We ran hybrid DFT (HSE06) on the monoclinic silver gallium ditelluride(010) surface in #14 (8.2 Å thick film) and found that its valence band maximum below the vacuum level is 5.67 eV.